{"compound": "I-42d AgInS2(110) on P-4m2 AlInAs2(112) [zincblende (110)], fit 2", "method": "r2SCAN+rVV10 with dielectric-dependent hybrid r2SCAN band edges", "remark": "not checked against measurements", "valence band offset E_v(film) − E_v(substrate) [eV]": -0.87, "conduction band offset E_c(film) − E_c(substrate) [eV]": -0.71}
{"compound": "NaI(100) with a PtCoO2(0001) overlayer", "method": "r2SCAN+rVV10 with HSE06 band edges", "remark": "this method failed a lab check: a barrier's change between two metals on one substrate", "φ_Bn [eV]": 0.97, "φ_Bp [eV]": 3.50}
{"compound": "film of TiN(001) on zircon-type HfSiO4(100)", "method": "r2SCAN+rVV10", "interfacial distance [Å]": 2.09}
{"compound": "LaN(100)/Ta3N5(110) stack", "method": "r2SCAN+rVV10 with HSE06 band edges", "valence band offset E_v(film) − E_v(substrate) [eV]": 0.28, "conduction band offset E_c(film) − E_c(substrate) [eV]": -1.32}
{"compound": "cubic CdS(111)A/rhombohedral MoS2(0001)", "method": "r2SCAN+rVV10", "work of separation W_sep [J/m2]": 0.36, "minimum atom–atom distance between film and substrate [Å]": 3.16, "potential step due to the interface dipole [eV]": 0.19}
{"compound": "a-ZrO2–crystalline Ta3Pb interface", "method": "r²SCAN", "remark": "a learned potential made the glass; this method failed its lab check", "Φ_m,eff [eV]": 3.782}
{"compound": "film of Pt(111) on anti-CdI2-type Nb2C(01−11)", "method": "r2SCAN+rVV10", "interfacial distance [Å]": 2.13}
{"compound": "monoclinic HfO2(10-1)/TiAl(101)", "method": "r2SCAN+rVV10", "remark": "an idealized interface; this method failed its lab check", "clamped-ion inverse interface capacitance [m²/F]": -0.6, "interface contribution to EOT (frozen ions) [Å]": -0.2}
{"compound": "SrHfO3(001)/Ba2BiSbO6(10-14) stack", "method": "r2SCAN+rVV10 with HSE06 band edges", "valence band offset E_v(film) − E_v(substrate) [eV]": -1.63, "conduction band offset E_c(film) − E_c(substrate) [eV]": 1.41}
{"compound": "amorphous SiO2/largely crystalline HfO2 with an oxide layer of 75% Ce and 25% Eu", "method": "r²SCAN", "remark": "a learned potential made the glass", "change in threshold voltage [V]": -0.483, "thickness gain [Å]": 2.936, "formation energy per cation from the crystalline oxide [eV]": 0.378}
{"compound": "RbLuSe2(10-14)/CsAu(110)", "method": "r2SCAN+rVV10", "work of separation W_sep [J/m2]": 0.42, "minimum atom–atom distance between film and substrate [Å]": 2.94, "potential step due to the interface dipole [eV]": 0.67}
{"compound": "film of Au(111) on In2O3(0001) (corundum type)", "method": "r2SCAN+rVV10", "interfacial distance [Å]": 2.11}